Crystal & Space group & System & Functional & Result \\
\hline
MgScCo$_{4}$B$_{4}$ (magnesium scandium cobalt boride) & No. 123 & neutral v$_\text{B}$ defect (site 1 of 2), 40 atoms per supercell & r2SCAN meta-GGA & average outward movement of the atoms coordinating the defect site 0.066 Å; largest host-atom relaxation distance 0.205 Å \\
NaAgGa$_{2}$S$_{4}$ (sodium silver gallium sulfide) & No. 82 & neutral S$_\text{Ag}$ defect, 32 atoms per supercell & HSE12 & calculated HOMO-LUMO gap 1.929 eV; total magnetic moment per cell 1 Bohr magnetons; largest local magnetic moment (spin contribution) 0.429 Bohr magnetons \\
intermetallic Pt$_{3}$PdNi$_{4}$ & No. 99 & - & r2SCAN meta-GGA & density of electronic states g(E) within roughly 0.2 eV on either side of the Fermi level 0.984 states/eV per atom; spin polarisation of the electronic states near the Fermi level -63.75 %; largest local magnetic moment (spin contribution) 1.007 Bohr magnetons \\
BeZnSe$_{2}$ (beryllium zinc selenide) & No. 115 & I$_\text{Se}$ defect, 1 out of 16 & r2SCAN+rVV10 & calculated largest spacing between adjacent energy levels near the Fermi level 2.601 eV; calculated HOMO-LUMO gap 0.000 eV \\